DFT results

* Ga-site-doped GaN (P63mc, [Ti]/([Ti]+[Ga]) = 2.78%, N_Ti = 1.2×10²¹ cm⁻³), neutral-dopant supercell, cell held at the pristine r2SCAN lattice, mirror-only site symmetry, spin-orbit coupling omitted: TASK on r2SCAN geometries (remark: not checked against measurements; another form is close in energy, and other methods may prefer it; dopant states pin the Fermi level, so the carrier count is an estimate) mean energy of the minority-spin Ti d level in the conduction band (above the valence band edge) 5.26 eV, bottom of the minority-spin Ti d level in the conduction band (above the valence band edge) 4.68 eV, top of the minority-spin Ti d level in the conduction band (above the valence band edge) 5.82 eV, filling of the minority-spin Ti d level in the conduction band 0.0 %, share on Ti of the minority-spin Ti d level in the conduction band 57 %